Simulation summary

tetragonal B2 La1 N1 Rh2 (I4/mmm) | DFT-PBEsol | elastic stiffness constant C33 349.2 GPa | elastic stiffness constant C44 75.80 GPa | Voigt-Reuss-Hill Poisson ratio ν_VRH 0.320 | polycrystalline longitudinal sound velocity 6.269 km/s | S-wave velocity of the polycrystalline material 3.228 km/s | θ_D^el 465.8 K
Sr2SnO2SeS (Cm), +0.5% biaxial strain in the (100) plane | PET-OMAD-S (machine-learned potential) | elastic strain energy 0.388 meV per atom | average of the two in-plane principal stresses (tension taken as positive) 0.577 GPa
Zn5Se3Te2 (R3m) | DFT-PBEsol | calculated energy band gap 0.50 eV
CaNbNO2 (P4mm) | RPA@r2SCAN | formation enthalpy -2.37 eV atom⁻¹
cubic Al1 Au1 Li1 Sc1 (F-43m), on the lattice of LiScAuGa | DFT-HSE06 | calculated energy band gap 0.67 eV
hexagonal Ge2 Mn6 Si1 (P-62m) | DFT-PBEsol | S-wave velocity of the polycrystalline material 2.785 km/s | θ_D^el 394.5 K
MgY2Co2 (Immm), at 1.5 GPa | DFT (LDA) | mean atomic volume 18.0 Å^3/atom
zinc-blende MgSe (F-43m), +2.25% biaxial strain in the (111) plane, other dimensions held | PBEsol+D3 | elastic strain energy 9.169 meV per atom | average of the two in-plane principal stresses (tension taken as positive) 2.384 GPa
monoclinic Al1 As2 Ga4 In1 Sb4 (C2) | DFT-r2SCAN | formation enthalpy -0.29 eV atom⁻¹
cubic Al1 Cr3 (Fm-3m) | r2SCAN+rVV10 (remark: doubtful) | mean atomic volume 13.4 Å^3/atom
Ba3Ga2O6 (I4/mmm) | SevenNet-0 (machine-learned potential) | mean atomic volume 16.1 Å^3/atom
tetragonal Br4 I2 K2 Te1 (I4/m) | SOGGA11 | electron band mass 1.20 m₀
LuMgTi4Co6 (I4/mmm) | PET-OMat-S (machine-learned potential) | polycrystalline shear modulus in the Voigt-Reuss-Hill approximation 56.74 GPa | VRH Young's modulus 148.7 GPa | elastic stiffness constant C11 211.2 GPa | elastic stiffness constant C12 88.14 GPa | elastic stiffness constant C13 95.60 GPa | elastic stiffness constant C33 195.0 GPa
tetragonal Cd1 Mg1 S2 (I41/amd) | DFT-HSE06 | mean atomic volume 19.0 Å^3/atom
monoclinic Ac1 Na2 S2 Te2 Y1 (P2/m) | r2SCAN+D3(BJ) (remark: doubtful) | orientationally averaged effective hole mass (harmonic average) 0.580 m₀
tetragonal Ag1 Ga1 Sc2 (P4/mmm) | DFT-HSE06 | calculated energy band gap 0.00 eV
monoclinic B2 Ba1 Mg1 O5 (C2), -1% biaxial strain in the (100) plane | SevenNet-0+D3(BJ) (machine-learned potential) | elastic strain energy 0.847 meV per atom | average of the two in-plane principal stresses (tension taken as positive) -1.038 GPa
Cd4SnGeO8 (C2/m), +1.5% biaxial strain in the (010) plane | DFT-HSE06 | lowest optical-branch frequency at the BZ center (negative for an imaginary mode) 59.30 cm⁻¹
MgTiPt2 (P4/mmm) | DFT-PBEsol | S-wave velocity of the polycrystalline material 2.531 km/s | θ_D^el 338.8 K
trigonal Ga1 O3 Si1 (P-31m) | HLE16 | electron band mass 0.44 m₀
orthorhombic Ba1 Cu1 Sn1 (Imm2) | DFT-HSE06 (remark: doubtful: it includes the strain energy of another functional's geometry) | formation enthalpy -0.44 eV atom⁻¹
monoclinic Bi1 Ge2 Sb1 Se5 (Cm), -1% uniaxial strain along [100] | GW (G0W0 from HSE06) | calculated energy band gap 0.30 eV
tetragonal Ga2 In1 Na1 S4 (I4/m) | DFT-PBEsol | mean atomic volume 23.1 Å^3/atom
rhombohedral Ga2 Se1 Te1 (R3m) | rev-vdW-DF2 | formation enthalpy -0.42 eV atom⁻¹